Simulation summary

We ran r2SCAN on the HoCo2Ge2(001) surface (No. 139) (remark: on the Ho side of (001), next to Ho) and found that its final-state energy for H2 dissociation onto adjacent sites (r2SCAN) is -0.42 eV.
When ilmenite-type MgSnO3 is calculated with r2SCAN+rVV10, the me* is 0.33 m0.
We ran r2SCAN+rVV10 on Sc4In2N (Cmmm) and found that its average volume per atom is 19 A^3/atom.
When Mo2IrB2 (No. 58) is calculated with r2SCAN, the bulk modulus K is 326 GPa.
When Lu2O2S (No. 164) is calculated with r2SCAN+D4, the density is 9.02 g/cc and the energy above the lowest-energy combination of other phases is -101 meV atom⁻¹. As measured, it has a density of 9.02 g/cm³ (hexagonal).
We ran r2SCAN on Ba3MgNb2O9 (No. 194) and found that its Eb (hydrogenic donor) is 54.7 meV, its orbit radius of a donor electron in the hydrogenic model is 6.3 angstrom and its total (electronic + ionic) dielectric constant ε0 for screening of a point charge is 21.7.
When the MgMnGe(001) surface (No. 129) is calculated with r2SCAN, the E_vac − EF is 3.5 eV.
When vanadium at the Al position in InAl2N3 (No. 36) is calculated with the study of a defect in HSE06 (with r2SCAN's lattice and size correction), the HSE06 donor ionization energy is 1.14 eV and the ionisation energy of the defect's deepest level with respect to the nearer band edge (HSE06) is 1.47 eV.
When Mg6VO8 (Fm-3m) is calculated with r2SCAN+U, the calculated energy gap is 1.1 eV.
We ran r2SCAN on Li2RhO3 (No. 12) and found that its average volume per atom is 9 A^3/atom.
When Zr7Pt10 (Cmce) is calculated with MS2, the average volume per atom is 18 A^3/atom.
We ran r2SCAN on SrAu2Zn4 (No. 62) and found that its average volume per atom is 18 A^3/atom.